Simulation summary

LAK on r2SCAN geometries predicts that an In atom (bonded to 5 O at 2.01 to 2.51 Å) in InGaZnO4 (amorphous, low density, 5.24 g/cm³) (quenched sample no. 6, free of defects) (remark: such values missed their lab check, which had only other elements; a learned potential made the glass) has a quadrupole coupling C_Q of ¹¹⁵In of 282 MHz.